First-principles data

According to r2SCAN meta-GGA, triclinic HgGaAlTe3Se (P1) has an average high-frequency dielectric constant of 8.402 and a directionally averaged long-wavelength refractive index of 2.898.

According to r2SCAN+D3(BJ), monoclinic Ba2SrZn3O6 (C2) has an average high-frequency dielectric constant of 3.811 and a directionally averaged long-wavelength refractive index of 1.952.